Calculated properties

| formula | symmetry | system | functional | result |
|---|---|---|---|---|
| orthorhombic Rb₂LiPO₄ | Cmc2₁, No. 36 | at 300 K | r²SCAN | v_median of heat carriers along the axis of largest κ 1.8 km/s; median phonon lifetime (heat-carrying modes, κ_max direction) 3.4 ps |
| LiCrCl4 | Imma | at 300 K | r2SCAN+U | median group velocity vg of the heat carriers in the most thermally resistive direction 1.6 km/s; median τph (heat carriers, lowest-κ direction) 7.7 ps |
| MgPSe2S | C2/m | at 300 K | r2SCAN+rVV10 | median group velocity vg of the heat carriers in the most thermally resistive direction 1.6 km/s; median τph (heat carriers, lowest-κ direction) 43 ps |
| monoclinic KPrPdO₃ | C2/m, No. 12 | at 300 K | r²SCAN | median group velocity vg of the heat carriers in the most thermally resistive direction 1.7 km/s; median τph (heat carriers, lowest-κ direction) 14 ps |
| orthorhombic tritin tetroxide | Pbam, No. 55 | at 300 K | r²SCAN | median group velocity vg of the heat carriers in the most thermally resistive direction 1.3 km/s; median τph (heat carriers, lowest-κ direction) 23 ps |
| monoclinic GeSiSe₃ | C2/m, No. 12 | at 300 K | r2SCAN+rVV10 | v_median of heat carriers along the axis of largest κ 2.3 km/s; median phonon lifetime (heat-carrying modes, κ_max direction) 8.3 ps |
| triclinic CuZnW₂O₈ | P1, No. 1 | at 600 K | r²SCAN | median group velocity vg of the heat carriers in the most thermally resistive direction 1.5 km/s; median τph (heat carriers, lowest-κ direction) 3.7 ps |
| CsPd2F5 | Imma | at 300 K | r²SCAN | v_median of heat carriers along the axis of largest κ 1.3 km/s; median phonon lifetime (heat-carrying modes, κ_max direction) 2.5 ps |
| tetragonal AgAl₅Se₈ | P-42m, No. 111 | at 600 K | r2SCAN+rVV10 | median group velocity vg of the heat carriers in the most thermally resistive direction 1.5 km/s; median τph (heat carriers, lowest-κ direction) 24 ps |
| Ba2YInO5 | Cmc21 | at 300 K | r²SCAN | v_median of heat carriers along the axis of largest κ 1.7 km/s; median phonon lifetime (heat-carrying modes, κ_max direction) 4.6 ps |
| rhombohedral Y₂CBr₂ | R-3m, No. 166 | at 300 K | r2SCAN+rVV10 | v_median of heat carriers along the axis of largest κ 2.2 km/s; median phonon lifetime (heat-carrying modes, κ_max direction) 11 ps |
| CaIn2Te4 | I422 | at 300 K | r2SCAN+rVV10 | v_median of heat carriers along the axis of largest κ 1.3 km/s; median phonon lifetime (heat-carrying modes, κ_max direction) 2.9 ps |
| trigonal Rb₂PtC₂ | P-3m1, No. 164 | at 600 K | r²SCAN | v_median of heat carriers along the axis of largest κ 6.2 km/s; median phonon lifetime (heat-carrying modes, κ_max direction) 1.1 ps |
| InB4O7 | Pmn21 | at 300 K | r²SCAN | median group velocity vg of the heat carriers in the most thermally resistive direction 2.0 km/s; median τph (heat carriers, lowest-κ direction) 2.4 ps |
| tetragonal BaCu₂V₂O₈ | I-42d, No. 122 | at 300 K | r²SCAN | median group velocity vg of the heat carriers in the most thermally resistive direction 1.7 km/s; median τph (heat carriers, lowest-κ direction) 10 ps |
| monoclinic zirconium trisulfide | P2₁/m, No. 11 | at 300 K | r2SCAN+rVV10 | median group velocity vg of the heat carriers in the most thermally resistive direction 1.8 km/s; median τph (heat carriers, lowest-κ direction) 57 ps |
| orthorhombic CsAuTe | Pmma, No. 51 | at 300 K | r2SCAN+rVV10 | v_median of heat carriers along the axis of largest κ 0.91 km/s; median phonon lifetime (heat-carrying modes, κ_max direction) 3.3 ps |
| orthorhombic Ba₂ScAlSe₅ | Cmc2₁, No. 36 | at 600 K | r2SCAN+rVV10 | v_median of heat carriers along the axis of largest κ 1.4 km/s; median phonon lifetime (heat-carrying modes, κ_max direction) 4.0 ps |
| Rb2CoSe2 | Ibam | at 300 K | r2SCAN+rVV10 | v_median of heat carriers along the axis of largest κ 1.3 km/s; median phonon lifetime (heat-carrying modes, κ_max direction) 5.9 ps |
| rhombohedral ZrAl₈C₇ | R-3m, No. 166 | at 300 K | r²SCAN | v_median of heat carriers along the axis of largest κ 3.2 km/s; median phonon lifetime (heat-carrying modes, κ_max direction) 6.5 ps |
| triclinic Au₃ScO₆ | P-1, No. 2 | at 600 K | r²SCAN | v_median of heat carriers along the axis of largest κ 2.5 km/s; median phonon lifetime (heat-carrying modes, κ_max direction) 6.0 ps |
| CrNbF6 | P-1 | at 300 K | r2SCAN+U | v_median of heat carriers along the axis of largest κ 2.5 km/s; median phonon lifetime (heat-carrying modes, κ_max direction) 2.6 ps |
| trigonal Mg₂In₂Se₅ | P-3m1, No. 164 | at 300 K | r2SCAN+rVV10 | v_median of heat carriers along the axis of largest κ 1.5 km/s; median phonon lifetime (heat-carrying modes, κ_max direction) 16 ps |
| K2LiTiAs2 | Ibam | at 600 K | r2SCAN+rVV10 | median group velocity vg of the heat carriers in the most thermally resistive direction 1.4 km/s; median τph (heat carriers, lowest-κ direction) 5.1 ps |
| tetragonal Sr₂FeO₃Cl | P4/nmm, No. 129 | at 300 K | r2SCAN+U | median group velocity vg of the heat carriers in the most thermally resistive direction 1.7 km/s; median τph (heat carriers, lowest-κ direction) 12 ps |
| monoclinic silver antimonate | C2/m, No. 12 | at 300 K | r²SCAN | v_median of heat carriers along the axis of largest κ 2.1 km/s; median phonon lifetime (heat-carrying modes, κ_max direction) 4.0 ps |
| rhombohedral HfP₂Se₆ | R3, No. 146 | at 300 K | r2SCAN+rVV10 | v_median of heat carriers along the axis of largest κ 1.5 km/s; median phonon lifetime (heat-carrying modes, κ_max direction) 22 ps |
| α-V2O5 | Pmmn | at 600 K | r2SCAN+rVV10 | v_median of heat carriers along the axis of largest κ 3.1 km/s; median phonon lifetime (heat-carrying modes, κ_max direction) 1.5 ps |
| monoclinic CrSbS₄ | C2/m, No. 12 | at 300 K | r2SCAN+rVV10 | median group velocity vg of the heat carriers in the most thermally resistive direction 1.5 km/s; median τph (heat carriers, lowest-κ direction) 87 ps |
| ZnSiP | Cm | at 300 K | r2SCAN+rVV10 | v_median of heat carriers along the axis of largest κ 2.9 km/s; median phonon lifetime (heat-carrying modes, κ_max direction) 7.2 ps |
| rhombohedral Eu₂BN₂Br | R-3m, No. 166 | at 300 K | r²SCAN | median group velocity vg of the heat carriers in the most thermally resistive direction 1.2 km/s; median τph (heat carriers, lowest-κ direction) 13 ps |
| rhombohedral TlBS₂ | R-3m, No. 166 | at 300 K | r²SCAN | v_median of heat carriers along the axis of largest κ 1.2 km/s; median phonon lifetime (heat-carrying modes, κ_max direction) 2.3 ps |